First-principles data

1. cubic La12IrIn4 (Im-3m), (411) surface plane: r²SCAN (remark: perhaps lowered by a distortion) specific surface energy 0.82 J m⁻²
2. monoclinic Y3Hf5N9 (Cm), (31-3) surface plane: r²SCAN specific surface energy 1.31 J m⁻²
3. orthorhombic Zn10Pd3O16 (Pmmm), (110) surface plane: r²SCAN specific surface energy 0.99 J m⁻²
4. orthorhombic ordered In1.5Al0.5O3 (Pnma), (120) surface plane: r²SCAN specific surface energy 1.32 J m⁻²
5. cubic antiperovskite PdCu3N, (110) surface plane: r²SCAN specific surface energy 1.68 J m⁻²
6. GdHS (P-6m2), (10-11) surface: r²SCAN (remark: may be polar) specific surface energy 1.63 J m⁻²
7. monoclinic TaTe2I2 (C2/m), (101) surface plane: r²SCAN+rVV10 (remark: perhaps lowered by a distortion) specific surface energy 0.19 J m⁻²
8. Ti2Ge3Si (C2221), (111) surface: r²SCAN specific surface energy 1.45 J m⁻²
9. Cr3RuO6 (C2), (111) surface: r²SCAN specific surface energy 1.65 J m⁻²
10. tetragonal Ba4GeTe2 (I-42d), (211) surface plane: r²SCAN+rVV10 (remark: may be polar) specific surface energy 0.59 J m⁻²
11. Sc2Fe3Co (Cmcm), (110) surface: r²SCAN specific surface energy 1.97 J m⁻²
12. monoclinic Al3O4(OH) (Cc), (310) surface plane, another cut: r²SCAN (remark: may be polar) specific surface energy 1.78 J m⁻²
13. rhombohedral ordered In0.6Ga0.4As (R3m), (10-11) surface plane: r²SCAN+rVV10 specific surface energy 0.90 J m⁻²
14. RaAg2GeS4 (P3121), (0001) surface: r²SCAN+rVV10 specific surface energy 0.60 J m⁻²
15. Ra2InPaO6 (P4/mmm), (101) surface: r²SCAN specific surface energy 1.18 J m⁻²
16. orthorhombic La3NTe3 (Pnma), (001) surface plane: r²SCAN specific surface energy 0.32 J m⁻²
17. hexagonal ordered Ba1.5Sr0.5Ge (P-62m), (11-22) surface plane: r²SCAN specific surface energy 0.54 J m⁻²
18. Hf2IrPdSnAs (R3m), (11-20) surface: r²SCAN specific surface energy 1.79 J m⁻²
19. CsBO2 (R-3c), (0001) surface: r²SCAN specific surface energy 0.22 J m⁻²
20. Fe2PN3 (Cmc21), (100) surface: r²SCAN (remark: may be polar) specific surface energy 1.78 J m⁻²
21. orthorhombic TiMo2B4 (Immm), (001) surface plane: r²SCAN specific surface energy 3.24 J m⁻²
22. DyPaO4 (Fd-3m), (331) surface: r²SCAN specific surface energy 1.32 J m⁻²
23. triclinic Li3Zn4In2AlS10 (P1), (141) surface plane: r²SCAN+rVV10 specific surface energy 0.73 J m⁻²
24. trigonal Ti2NCl2 (P-3m1), (0001) surface plane: r²SCAN specific surface energy 0.03 J m⁻²
25. monoclinic Ca3ScAlSiS8 (Pc), (001) surface plane: r²SCAN specific surface energy 0.65 J m⁻²
26. B2 PdCu (Pm-3m), (210) surface: r²SCAN specific surface energy 1.84 J m⁻²
27. hexagonal MnNb3O6 (P6322), (0001) surface plane: r²SCAN specific surface energy 0.89 J m⁻²
28. monoclinic ordered W0.5Mo0.5O3 (P21), (10-1) surface plane: r²SCAN specific surface energy 1.18 J m⁻²
29. orthorhombic VO2F (Cmcm), (010) surface plane: r²SCAN+rVV10 specific surface energy 0.16 J m⁻²
30. rhombohedral Ca5TeSe3S (R3m), (11-20) surface plane: r²SCAN+rVV10 specific surface energy 0.97 J m⁻²
31. monoclinic CuZrO3 (P21/c), (100) surface plane: r²SCAN+U+rVV10 specific surface energy 0.96 J m⁻²
32. Mn2NbGa (Fm-3m), (110) surface: r²SCAN specific surface energy 1.14 J m⁻²